Computed values

[HSE] Al4O2(BO4)(BO3) (space group No. 36): computed band gap = 6.78 eV
[r²SCAN] Sn2O(PO4)2 (space group No. 62): bulk modulus = 84 GPa